Simulation summary

At the PBEsol level, La substituting for Nd in NdBi2O4I in P4/mmm (1 in 4) shows an average DOS within approximately ±0.4 eV of the Fermi level of 0.461 states/eV per atom, a spin polarisation near the Fermi level of 96.82 %, a total spin moment ms of the cell of 8.876 μB and a largest single-site spin moment (m_max) of 2.884 μB.